DFT results

Formula	Symmetry	System	Theory	Remark	Result
ScZrIn	P63/mmc	Zn substituting for In, 1 in 12	PBEsol	doubtful: the cells may differ in a second way, such as a distortion that only some of them made, so their differences needn't come from the stated change	D(E) averaged from about 0.4 eV below to about 0.4 eV above E_F 1.207 states/eV per atom
InGa₅AlSb₇	Cm, No. 8	neutral Al interstitial (Alᵢ), supercell size: 28 atoms	r2SCAN	-	maximum change in position of a host atom 2.664 angstrom